{"compound": "NaCrTc2O6", "space_group": "No. 146", "method": "r²SCAN+U", "net magnetization [Bohr magnetons per atom]": 0.30}
{"compound": "Y12Fe2Cu2Ag3", "space_group": "Immm", "method": "r2SCAN", "remark": "the magnetic order is undecided", "net magnetization [Bohr magnetons per atom]": 0.00}
{"compound": "SnS4", "space_group": "No. 2", "method": "r²SCAN+rVV10", "net magnetization [Bohr magnetons per atom]": 0.00}
{"compound": "YPt4Ga", "space_group": "No. 191", "method": "r2SCAN", "net magnetization [Bohr magnetons per atom]": 0.00}
{"compound": "KLi2CuCl4", "space_group": "No. 121", "method": "r²SCAN+rVV10", "net magnetization [Bohr magnetons per atom]": 0.00}
{"compound": "Zr3N3TeF", "space_group": "No. 63", "method": "r2SCAN", "net magnetization [Bohr magnetons per atom]": 0.00}
{"compound": "Eu2ZnH4Br2", "space_group": "No. 5", "method": "r2SCAN", "remark": "the magnetic order is undecided", "net magnetization [Bohr magnetons per atom]": 1.56}
{"compound": "Sc3OsC4", "space_group": "No. 71", "method": "PBE", "net magnetization [Bohr magnetons per atom]": 0.00}
{"compound": "CdSi4P4Cl2", "space_group": "No. 164", "method": "r2SCAN", "net magnetization [Bohr magnetons per atom]": 0.00}
{"compound": "Li2HfF6 (lithium hexafluorohafnate)", "space_group": "No. 162", "method": "PBE", "net magnetization [Bohr magnetons per atom]": 0.00}
{"compound": "ScMn3Fe3P4", "space_group": "P-6m2", "method": "r2SCAN", "remark": "the magnetic order is undecided", "net magnetization [Bohr magnetons per atom]": 1.09}
{"compound": "Ag2HgGeTe4", "space_group": "No. 82", "method": "r²SCAN+rVV10", "net magnetization [Bohr magnetons per atom]": 0.00}